Simulation summary

HSE06 hybrid DFT run on Sb8Se9S3 in #2, p-type transport finished: Seebeck coefficient S at T = 900 K and doping concentration 1e+18 cm⁻³ = 712 uV/K, Seebeck coefficient S at T = 900 K and doping concentration 1e+19 cm⁻³ = 517 uV/K, Seebeck coefficient S at T = 900 K and doping concentration 1e+20 cm⁻³ = 320 uV/K, Seebeck coefficient S at T = 900 K and doping concentration 1e+21 cm⁻³ = 133 uV/K
r2SCAN + spin-orbit coupling run on Sr2Zn2O2SeS in P3m1, electrons finished: Seebeck coefficient S at T = 900 K and doping concentration 1e+18 cm⁻³ = -484 uV/K, Seebeck coefficient S at T = 900 K and doping concentration 1e+19 cm⁻³ = -289 uV/K, Seebeck coefficient S at T = 900 K and doping concentration 1e+20 cm⁻³ = -119 uV/K
HSE06 + spin-orbit coupling run on pyrochlore Y2Pt2O7, n-type carriers finished: Seebeck coefficient S at T = 900 K and doping concentration 1e+18 cm⁻³ = -696 uV/K, Seebeck coefficient S at T = 900 K and doping concentration 1e+19 cm⁻³ = -498 uV/K, Seebeck coefficient S at T = 900 K and doping concentration 1e+20 cm⁻³ = -302 uV/K, Seebeck coefficient S at T = 900 K and doping concentration 1e+21 cm⁻³ = -125 uV/K
r2SCAN + spin-orbit coupling run on InAlN2 in #26, p-type transport finished: Seebeck coefficient S at T = 900 K and doping concentration 1e+18 cm⁻³ = 739 uV/K, Seebeck coefficient S at T = 900 K and doping concentration 1e+19 cm⁻³ = 542 uV/K, Seebeck coefficient S at T = 900 K and doping concentration 1e+20 cm⁻³ = 347 uV/K, Seebeck coefficient S at T = 900 K and doping concentration 1e+21 cm⁻³ = 179 uV/K
r2SCAN + spin-orbit coupling run on Sr3Ga4O9 in P-1, electrons finished: Seebeck coefficient S at T = 900 K and doping concentration 1e+18 cm⁻³ = -515 uV/K, Seebeck coefficient S at T = 900 K and doping concentration 1e+19 cm⁻³ = -319 uV/K, Seebeck coefficient S at T = 900 K and doping concentration 1e+20 cm⁻³ = -141 uV/K
r2SCAN + spin-orbit coupling run on Ti3Ni4Bi2Sb2 in #121, n-type carriers (remark: The undoped crystal's own electrons and holes change the coefficient by 10 μV/K or more up to 10¹⁹ per cm³ at 600 K and up to 10²⁰ at 900 K, and the second set's often at heavier doping and lower temperature too. Those values hang on the gap, and on giving electrons and holes the same relaxation time. HSE06 gives these bands a gap of 0.63 eV) finished: Seebeck coefficient S at T = 900 K and doping concentration 1e+18 cm⁻³ = -54 uV/K, Seebeck coefficient S at T = 900 K and doping concentration 1e+19 cm⁻³ = -187 uV/K, Seebeck coefficient S at T = 900 K and doping concentration 1e+20 cm⁻³ = -351 uV/K, Seebeck coefficient S at T = 900 K and doping concentration 1e+21 cm⁻³ = -182 uV/K
HSE06 + spin-orbit coupling run on Ti2TeSe6 in C2/m, holes finished: Seebeck coefficient S at T = 900 K and doping concentration 1e+18 cm⁻³ = 60 uV/K, Seebeck coefficient S at T = 900 K and doping concentration 1e+19 cm⁻³ = 132 uV/K, Seebeck coefficient S at T = 900 K and doping concentration 1e+20 cm⁻³ = 199 uV/K, Seebeck coefficient S at T = 900 K and doping concentration 1e+21 cm⁻³ = 84 uV/K
HSE06 + spin-orbit coupling run on GaAl2As3 in #9, n-type carriers finished: Seebeck coefficient S at T = 900 K and doping concentration 1e+18 cm⁻³ = -635 uV/K, Seebeck coefficient S at T = 900 K and doping concentration 1e+19 cm⁻³ = -438 uV/K, Seebeck coefficient S at T = 900 K and doping concentration 1e+20 cm⁻³ = -249 uV/K, Seebeck coefficient S at T = 900 K and doping concentration 1e+21 cm⁻³ = -114 uV/K
r2SCAN + spin-orbit coupling run on Ag2MgP2S6 in #15, n-type carriers finished: Seebeck coefficient S at T = 900 K and doping concentration 1e+18 cm⁻³ = -623 uV/K, Seebeck coefficient S at T = 900 K and doping concentration 1e+19 cm⁻³ = -426 uV/K, Seebeck coefficient S at T = 900 K and doping concentration 1e+20 cm⁻³ = -234 uV/K, Seebeck coefficient S at T = 900 K and doping concentration 1e+21 cm⁻³ = -87 uV/K
HSE06 + spin-orbit coupling run on SrLaAlO4 in #107, n-type carriers finished: Seebeck coefficient S at T = 900 K and doping concentration 1e+18 cm⁻³ = -572 uV/K, Seebeck coefficient S at T = 900 K and doping concentration 1e+19 cm⁻³ = -374 uV/K, Seebeck coefficient S at T = 900 K and doping concentration 1e+20 cm⁻³ = -187 uV/K, Seebeck coefficient S at T = 900 K and doping concentration 1e+21 cm⁻³ = -58 uV/K
r2SCAN + spin-orbit coupling run on Ba3SrSi8O8N8 in #1, p-type transport finished: Seebeck coefficient S at T = 900 K and doping concentration 1e+18 cm⁻³ = 750 uV/K, Seebeck coefficient S at T = 900 K and doping concentration 1e+19 cm⁻³ = 552 uV/K, Seebeck coefficient S at T = 900 K and doping concentration 1e+20 cm⁻³ = 355 uV/K, Seebeck coefficient S at T = 900 K and doping concentration 1e+21 cm⁻³ = 172 uV/K
r2SCAN + spin-orbit coupling run on BiGa2OF7 in #44, n-type carriers finished: Seebeck coefficient S at T = 900 K and doping concentration 1e+18 cm⁻³ = -787 uV/K, Seebeck coefficient S at T = 900 K and doping concentration 1e+19 cm⁻³ = -589 uV/K, Seebeck coefficient S at T = 900 K and doping concentration 1e+20 cm⁻³ = -391 uV/K, Seebeck coefficient S at T = 900 K and doping concentration 1e+21 cm⁻³ = -193 uV/K
r2SCAN + spin-orbit coupling run on La2Si2O7 in #1, n-type carriers (remark: The electrons are so heavy that they may hop rather than move in bands, which the calculation assumes) finished: Seebeck coefficient S at T = 900 K and doping concentration 1e+18 cm⁻³ = -800 uV/K, Seebeck coefficient S at T = 900 K and doping concentration 1e+19 cm⁻³ = -602 uV/K, Seebeck coefficient S at T = 900 K and doping concentration 1e+20 cm⁻³ = -404 uV/K, Seebeck coefficient S at T = 900 K and doping concentration 1e+21 cm⁻³ = -204 uV/K
r2SCAN + spin-orbit coupling run on CdZnSi2As4 in #82, n-type carriers finished: Seebeck coefficient S at T = 900 K and doping concentration 1e+18 cm⁻³ = -560 uV/K, Seebeck coefficient S at T = 900 K and doping concentration 1e+19 cm⁻³ = -375 uV/K, Seebeck coefficient S at T = 900 K and doping concentration 1e+20 cm⁻³ = -231 uV/K, Seebeck coefficient S at T = 900 K and doping concentration 1e+21 cm⁻³ = -119 uV/K
HSE06 + spin-orbit coupling run on HgAs2 in #164, p-type transport finished: Seebeck coefficient S at T = 900 K and doping concentration 1e+18 cm⁻³ = -66 uV/K, Seebeck coefficient S at T = 900 K and doping concentration 1e+19 cm⁻³ = 25 uV/K, Seebeck coefficient S at T = 900 K and doping concentration 1e+20 cm⁻³ = 182 uV/K, Seebeck coefficient S at T = 900 K and doping concentration 1e+21 cm⁻³ = 57 uV/K
HSE06 + spin-orbit coupling run on chalcopyrite AgGaS2 in #122, n-type carriers finished: Seebeck coefficient S at T = 900 K and doping concentration 1e+18 cm⁻³ = -430 uV/K, Seebeck coefficient S at T = 900 K and doping concentration 1e+19 cm⁻³ = -238 uV/K, Seebeck coefficient S at T = 900 K and doping concentration 1e+20 cm⁻³ = -88 uV/K
r2SCAN + spin-orbit coupling run on pyrochlore Y2Ti2O7 in Fd-3m, holes finished: Seebeck coefficient S at T = 900 K and doping concentration 1e+18 cm⁻³ = 808 uV/K, Seebeck coefficient S at T = 900 K and doping concentration 1e+19 cm⁻³ = 610 uV/K, Seebeck coefficient S at T = 900 K and doping concentration 1e+20 cm⁻³ = 412 uV/K, Seebeck coefficient S at T = 900 K and doping concentration 1e+21 cm⁻³ = 212 uV/K
HSE06 + spin-orbit coupling run on kyanite (Al2SiO5), n-type carriers finished: Seebeck coefficient S at T = 900 K and doping concentration 1e+18 cm⁻³ = -522 uV/K, Seebeck coefficient S at T = 900 K and doping concentration 1e+19 cm⁻³ = -326 uV/K, Seebeck coefficient S at T = 900 K and doping concentration 1e+20 cm⁻³ = -146 uV/K
HSE06 + spin-orbit coupling run on K3SiF7 in P4/mbm, holes (remark: The holes are so heavy that they may hop rather than move in bands, which the calculation assumes) finished: Seebeck coefficient S at T = 900 K and doping concentration 1e+18 cm⁻³ = 896 uV/K, Seebeck coefficient S at T = 900 K and doping concentration 1e+19 cm⁻³ = 697 uV/K, Seebeck coefficient S at T = 900 K and doping concentration 1e+20 cm⁻³ = 499 uV/K, Seebeck coefficient S at T = 900 K and doping concentration 1e+21 cm⁻³ = 299 uV/K
HSE06 + spin-orbit coupling run on BeAs2 in #15, n-type carriers finished: Seebeck coefficient S at T = 900 K and doping concentration 1e+18 cm⁻³ = -578 uV/K, Seebeck coefficient S at T = 900 K and doping concentration 1e+19 cm⁻³ = -470 uV/K, Seebeck coefficient S at T = 900 K and doping concentration 1e+20 cm⁻³ = -278 uV/K, Seebeck coefficient S at T = 900 K and doping concentration 1e+21 cm⁻³ = -109 uV/K
HSE06 + spin-orbit coupling run on Bi2MgO4 in C2/m, holes finished: Seebeck coefficient S at T = 900 K and doping concentration 1e+18 cm⁻³ = 780 uV/K, Seebeck coefficient S at T = 900 K and doping concentration 1e+19 cm⁻³ = 582 uV/K, Seebeck coefficient S at T = 900 K and doping concentration 1e+20 cm⁻³ = 385 uV/K, Seebeck coefficient S at T = 900 K and doping concentration 1e+21 cm⁻³ = 200 uV/K
HSE06 + spin-orbit coupling run on SrGaGeH in #156, n-type carriers finished: Seebeck coefficient S at T = 900 K and doping concentration 1e+18 cm⁻³ = -607 uV/K, Seebeck coefficient S at T = 900 K and doping concentration 1e+19 cm⁻³ = -437 uV/K, Seebeck coefficient S at T = 900 K and doping concentration 1e+20 cm⁻³ = -244 uV/K, Seebeck coefficient S at T = 900 K and doping concentration 1e+21 cm⁻³ = -90 uV/K
HSE06 + spin-orbit coupling run on Rb2ZnH4 in #62, p-type transport finished: Seebeck coefficient S at T = 900 K and doping concentration 1e+18 cm⁻³ = 778 uV/K, Seebeck coefficient S at T = 900 K and doping concentration 1e+19 cm⁻³ = 580 uV/K, Seebeck coefficient S at T = 900 K and doping concentration 1e+20 cm⁻³ = 382 uV/K, Seebeck coefficient S at T = 900 K and doping concentration 1e+21 cm⁻³ = 185 uV/K
r2SCAN + spin-orbit coupling run on α-Al2O3 in #167, n-type carriers finished: Seebeck coefficient S at T = 900 K and doping concentration 1e+18 cm⁻³ = -518 uV/K, Seebeck coefficient S at T = 900 K and doping concentration 1e+19 cm⁻³ = -321 uV/K, Seebeck coefficient S at T = 900 K and doping concentration 1e+20 cm⁻³ = -142 uV/K